[PBEsol on HSE06 geometries] 2H-aluminum nitride, phosphorus dopant on an aluminum site, q = +1, S = 1/2, approximate Cs symmetry (remark: this charge is never the stable one): total spin population on the Al atoms = 0.25 electrons, total spin population on the N atoms = 0.42 electrons, total spin population on the P atoms = 0.33 electrons
[r2SCAN on HSE06 geometries] corundum (aluminum oxide), nitrogen–nitrogen complex (N(O)–N(O)), -1 charge state, S = 1/2, symmetry close to C1: total spin population on the Al atoms = 0.04 electrons, total spin population on the N atoms = 0.87 electrons, total spin population on the O atoms = 0.09 electrons